DFT results

ordered Cd0.8Mg0.2Se0.4Te0.6 (Imm2)
functional: r2SCAN
lowest zone-centre optic mode frequency (negative when imaginary): 29.85 1/cm

WMo2Se2Te4 (P3m1), -1% biaxial strain in the (0001) plane
functional: HSE06
computed VBM–CBM gap: 1.00 eV

WBiO4 (Pnc2)
functional: HSE06
volume per atom: 14.8 Å³/atom

Sc2TeSe (P-6m2), +1.5% uniaxial strain along [0001]
functional: LDA
volume per atom: 21.5 Å³/atom